[r2SCAN] ScLaSr₂O₅ (P2₁2₁2, #18): formation energy = -3.4 eV/atom